Calculated properties

Sc₅GeS₅ in C2/m
functional: r2SCAN, quasi-harmonic to first order
direction-averaged linear expansion coefficient αL(300 K) computed with the r2SCAN functional: 11.4 10⁻⁶/K
r²SCAN mean coefficient of linear thermal expansion (CLTE) between 300 and 1000 K: 12.4 10⁻⁶/K
average Grüneisen parameter at 300 K (r2SCAN): 1.47
(∂P/∂T)_V at 300 K (r2SCAN): 2.77 MPa/K

Sc5Hf3N8 in R-3m
functional: r2SCAN, quasi-harmonic to first order
direction-averaged linear expansion coefficient αL(300 K) computed with the r2SCAN functional: 6.8 10⁻⁶/K
r²SCAN mean coefficient of linear thermal expansion (CLTE) between 300 and 1000 K: 8.1 10⁻⁶/K
average Grüneisen parameter at 300 K (r2SCAN): 1.69
(∂P/∂T)_V at 300 K (r2SCAN): 4.69 MPa/K

V₄NiCuO₁₂ in C2
functional: r2SCAN, quasi-harmonic to first order
direction-averaged linear expansion coefficient αL(300 K) computed with the r2SCAN functional: 4.0 10⁻⁶/K
r²SCAN mean coefficient of linear thermal expansion (CLTE) between 300 and 1000 K: 5.1 10⁻⁶/K
average Grüneisen parameter at 300 K (r2SCAN): 0.37
(∂P/∂T)_V at 300 K (r2SCAN): 0.85 MPa/K

NiTiAs₂ in Pnma
functional: r2SCAN, quasi-harmonic to first order
direction-averaged linear expansion coefficient αL(300 K) computed with the r2SCAN functional: 12.4 10⁻⁶/K
r²SCAN mean coefficient of linear thermal expansion (CLTE) between 300 and 1000 K: 13.2 10⁻⁶/K
average Grüneisen parameter at 300 K (r2SCAN): 1.82
(∂P/∂T)_V at 300 K (r2SCAN): 4.70 MPa/K

Sn₃CuBa in I4mm
functional: r2SCAN+rVV10, quasi-harmonic to first order
direction-averaged linear expansion coefficient αL(300 K) computed with the r2SCAN functional: 16.3 10⁻⁶/K
r²SCAN mean coefficient of linear thermal expansion (CLTE) between 300 and 1000 K: 16.7 10⁻⁶/K
average Grüneisen parameter at 300 K (r2SCAN): 1.75
(∂P/∂T)_V at 300 K (r2SCAN): 2.69 MPa/K

ScZrN2 in P4/mmm
functional: r2SCAN, quasi-harmonic to first order
direction-averaged linear expansion coefficient αL(300 K) computed with the r2SCAN functional: 6.6 10⁻⁶/K
r²SCAN mean coefficient of linear thermal expansion (CLTE) between 300 and 1000 K: 7.9 10⁻⁶/K
average Grüneisen parameter at 300 K (r2SCAN): 1.70
(∂P/∂T)_V at 300 K (r2SCAN): 4.64 MPa/K

Ni₂ZrCaAs₂ in P-3m1
functional: r2SCAN, quasi-harmonic to first order
direction-averaged linear expansion coefficient αL(300 K) computed with the r2SCAN functional: 11.0 10⁻⁶/K
r²SCAN mean coefficient of linear thermal expansion (CLTE) between 300 and 1000 K: 11.6 10⁻⁶/K
average Grüneisen parameter at 300 K (r2SCAN): 1.49
(∂P/∂T)_V at 300 K (r2SCAN): 3.34 MPa/K

AlScGe in Cmcm
functional: r2SCAN, quasi-harmonic to first order
direction-averaged linear expansion coefficient αL(300 K) computed with the r2SCAN functional: 12.4 10⁻⁶/K
r²SCAN mean coefficient of linear thermal expansion (CLTE) between 300 and 1000 K: 13.2 10⁻⁶/K
average Grüneisen parameter at 300 K (r2SCAN): 1.62
(∂P/∂T)_V at 300 K (r2SCAN): 3.46 MPa/K
αa (300 K, r2SCAN): 12.3 10⁻⁶/K
linear thermal expansion coefficient along the b axis at 300 K (r2SCAN): 12.6 10⁻⁶/K